According to RPBE//r²SCAN+rVV10, a full inhibitor layer of p-toluidine (bound by toluidine → C7H8N* + ½ H2) on clean Mo(110) (in-plane cell area 1.54 nm², areal density of 2.0 molecules/nm²) (remark: r2SCAN+rVV10 missed its lab check on layers' densities and losses) has an average reaction energy per molecule of -0.55 eV and a ΔE for re-adding the most weakly bound molecule to the layer of 0.28 eV.